DFT results

crystal; space group; functional; remark; heat of formation [eV atom⁻¹]
AlGa₃P₃As; Pm, monoclinic; PET-OMAD-S (machine-learned potential); -; -0.41
Pt₂CuAl intermetallic; P4/mmm, tetragonal; r²SCAN+rVV10; -; -0.74
calcium magnesium sulfide (Ca₂MgS₃); P3̄m1, trigonal; SCAN+rVV10; -; -2.23
Ga₄Sn₂TeS; I4̄, tetragonal; DFT-HSE06; -; -0.22
Pb3SiGe8; P1; AM05; doubtful: it includes the strain energy of another functional's geometry; 0.18
TiTaVRh intermetallic; F4̄3m, cubic; DFT (LDA); -; -0.35
Cr₂MoRu intermetallic; R3̄m, rhombohedral; MACE-MPA-0 (machine-learned potential); -; 0.16
sodium thallium bismuth bromide (Na₂TlBiBr₆); R3, rhombohedral; PBEsol+D3(BJ); doubtful: it includes the strain energy of another functional's geometry; -1.29
Hg₂Zn₃S₄Se; R3m, rhombohedral; PET-OMat-S (machine-learned potential); -; -0.49
Mg₃TeS₂; Cmc2₁, orthorhombic; DFT-r2SCAN; -; -1.44
Sc₂Zr₂Si₃GeAs₄; Fmm2, orthorhombic; DFT-r2SCAN; -; -0.72
magnesium cadmium zinc oxide (MgCdZnO₃); P6₃mc, hexagonal; DFT-PBEsol; -; -1.67